First-principles data

With transition-state theory on r2SCAN+rVV10, we obtain for the reaction [C4H12NSi]* + Mo(CO)6 → [C4H12NSi]Mo(CO)5* + CO at a full inhibitor layer of bis(dimethylamino)dimethylsilane (bound by SiMe2(NMe2)2 + H* → SiC4H12N* + C2H7N; 2.1 per nm²) on amorphous SiO₂ with 4.1 OH/nm² (A = 1.45 nm², P = 10 Pa) (remark: not checked against measurements; one patch of a glass that a learned potential made; the slab has a lower form; with estimated vibrations) a log₁₀ of the Arrhenius prefactor for the surface reaction starting from the adsorbed state, in s⁻¹, at 250 °C of 12.5 and a log k (base 10, k in s⁻¹) for the surface reaction from the adsorbed state at 250 °C of -2.8.

With transition-state theory on r2SCAN+rVV10, we obtain for the reaction [C4H10O3P]H* + RuCp2 → [C4H10O3P]Ru(C5H5)* + CpH (RuCp2 = bis(cyclopentadienyl)ruthenium) at a full inhibitor layer of butylphosphonic acid (bound by BuPO3H2 → PC4H10O3* + ½ H2; 5.7 per nm²) on bare Ru(0001) (1.57 nm² cell, gas at 10 Pa) (remark: not checked against measurements; from a constrained structure, not a true saddle; the reference layer relaxed to a lower form; with estimated vibrations) a log₁₀ of the Arrhenius prefactor for the surface reaction starting from the adsorbed state, in s⁻¹, at 250 °C of 12.1 and a log k (base 10, k in s⁻¹) for the surface reaction from the adsorbed state at 250 °C of -62.5.

Calculations on the reaction EtSH → SEt* + H* (by S-H scission, with the H going to the surface's N; EtSH = ethanethiol) on pristine TiN(100) (A = 1.16 nm², P = 10 Pa) with transition-state theory on r2SCAN+rVV10 (remark: this method missed its lab check on sticking probabilities; with estimated vibrations) yield a log₁₀ of the Arrhenius prefactor for the surface reaction starting from the adsorbed state, in s⁻¹, at 250 °C of 13.0 and a log k (base 10, k in s⁻¹) for the surface reaction from the adsorbed state at 250 °C of 11.5.

With transition-state theory on r2SCAN+rVV10, we obtain for the reaction O-H* + Mo(NMe2)4 → O-Mo(NMe2)3* + HNMe2 (Mo(NMe2)4 = tetrakis(dimethylamido)molybdenum) at a full inhibitor layer of aniline (bound by aniline + OH* → C6H6N* + H2O; 4.5 per nm²), less one molecule per cell, on amorphous Al₂O₃ with 7.2 OH/nm² (A = 1.11 nm², P = 10 Pa) (remark: not checked against measurements; from a constrained structure, not a true saddle; one patch of a glass that a learned potential made; the slab has a lower form; with estimated vibrations) a log₁₀ of the Arrhenius prefactor for the surface reaction starting from the adsorbed state, in s⁻¹, at 250 °C of 9.4 and a log k (base 10, k in s⁻¹) for the surface reaction from the adsorbed state at 250 °C of -36.6.

With transition-state theory on r2SCAN+rVV10, we obtain for the reaction MoOCl4 → MoOCl3* + Cl* at a full inhibitor layer of butylphosphonic acid (bound by BuPO3H2 → PC4H10O3* + ½ H2; 5.9 per nm²) on bare (110) face of molybdenum (A = 1.54 nm², P = 10 Pa) (remark: not checked against measurements; each molecule is taken to wait as the bound ion; from a constrained structure, not a true saddle; the adsorbed precursor is ionized, so this holds only at about one per cell; with estimated vibrations) a log₁₀ of the Arrhenius prefactor for the surface reaction starting from the adsorbed state, in s⁻¹, at 400 °C of 12.2 and a log k (base 10, k in s⁻¹) for the surface reaction from the adsorbed state at 400 °C of -40.3.

With transition-state theory on r2SCAN+rVV10, we obtain for the reaction [C2H3O2]* + Zr(NMe2)4 → NMe2* + [C2H3O2]Zr(NMe2)3* (Zr(NMe2)4 = tetrakis(dimethylamido)zirconium) at a full inhibitor layer of acetic acid (bound by AcOH → C2H3O2* + ½ H2; 6.7 per nm²), less one molecule per cell, on bare Cu(111) (1.48 nm² cell, gas at 10 Pa) (remark: not checked against measurements; from a constrained structure, not a true saddle; the top may be a constrained point on the way into the layer; with estimated vibrations) a log₁₀ of the Arrhenius prefactor for the surface reaction starting from the adsorbed state, in s⁻¹, at 250 °C of 10.7 and a log k (base 10, k in s⁻¹) for the surface reaction from the adsorbed state at 250 °C of 4.7.

Calculations on the reaction [C5H7O2]* + Hf(NEtMe)4 → NEtMe* + [C5H7O2]Hf(NEtMe)3* (Hf(NEtMe)4 = tetrakis(ethylmethylamido)hafnium) at a full inhibitor layer of acetylacetone (enol) (bound by Hacac + OH* → C5H7O2* + H2O; 3.3 per nm²), less one molecule per cell, on amorphous HfO2 with 6.7 OH per nm² (1.19 nm² cell, gas at 10 Pa) with transition-state theory on r2SCAN+rVV10 (remark: not checked against measurements; crowded by its periodic images; from a constrained structure, not a true saddle; one patch of a glass that a learned potential made; with estimated vibrations) yield a log₁₀ of the Arrhenius prefactor for the surface reaction starting from the adsorbed state, in s⁻¹, at 250 °C of 8.0 and a log k (base 10, k in s⁻¹) for the surface reaction from the adsorbed state at 250 °C of -14.0.

With transition-state theory on r2SCAN+rVV10, we obtain for the reaction N-H* + RuO4 → N-RuO3(OH)* on amorphous Si3N4 with 4.3 NH2 and 4.3 NH per nm² (1.16 nm² cell, gas at 10 Pa) (remark: this method missed its lab check on sticking probabilities; a lower path may exist; a spin crossing wasn't calculated; an electron probably moves on adsorption; its edge-sharing tetrahedra may be unusually reactive; its electronic state is in doubt; one patch of a glass that a learned potential made; the slab has a lower form; with estimated vibrations) a log₁₀ of the Arrhenius prefactor for the surface reaction starting from the adsorbed state, in s⁻¹, at 250 °C of 13.8 and a log k (base 10, k in s⁻¹) for the surface reaction from the adsorbed state at 250 °C of 2.2.